Simulation summary

When the (310) surface of TcMn2Os in P4/mmm is calculated with r2SCAN, the workfunction is 4.11 eV.